DFT results

TiZr2InN5 (Cmc2_1, no. 36)
functional: r²SCAN
formation energy per atom: -1.3 eV atom⁻¹